Computed values

With rev-vdW-DF2, we obtain for SiH2Br* → SiH2* + Br* on the Si-terminated C54-TiSi2(111) surface a d(Si–Br) at the transition state for the bond being cleaved of 3.13 angstrom, a magnitude of the imaginary frequency at the transition state in the rigid-slab approximation of 28 cm⁻¹, a net QTAIM charge on the adsorbate in the transition state of -0.60 e and a ΔZPE‡ (forward) of -0.02 eV.

With rev-vdW-DF2, we obtain for the elementary step SiBrCl3* + * → SiCl3* + Br* on Mo5Si3(110) with Si termination (remark: DFT didn't follow the whole path) a d(Si–Br) at the transition state for the bond being cleaved of 2.67 angstrom, a magnitude of the imaginary frequency at the transition state in the rigid-slab approximation of 52 cm⁻¹, a net QTAIM charge on the adsorbate in the transition state of -0.37 e and a ΔZPE‡ (forward) of -0.03 eV.

Calculations on the decomposition of adsorbed SiH3Br to adsorbed SiH3 and adsorbed Br on the silicon-terminated (10-11) face of hexagonal MoSi2 with rev-vdW-DF2 (remark: the saddle is mainly another motion than the bond's breaking; further bonds break past the saddle) yield a d(Si–Br) at the transition state for the bond being cleaved of 2.25 angstrom, a magnitude of the imaginary frequency at the transition state in the rigid-slab approximation of 67 cm⁻¹, a net QTAIM charge on the adsorbate in the transition state of -0.03 e and a ΔZPE‡ (forward) of -0.02 eV.

Calculations on the reaction SiHBr* → SiH* + Br* on Si-terminated TiSi(210) (axes b < c < a) with rev-vdW-DF2 yield a d(Si–Br) at the transition state for the bond being cleaved of 2.94 angstrom, a magnitude of the imaginary frequency at the transition state in the rigid-slab approximation of 45 cm⁻¹, a net QTAIM charge on the adsorbate in the transition state of -0.71 e and a ΔZPE‡ (forward) of -0.03 eV.